We ran DFT-r2SCAN on CuAgZnBr4 in P1, no. 1 (P1-ordered, unlike-pair fraction 50%) and found that its energy relative to the P222 order is 15.50 meV/atom.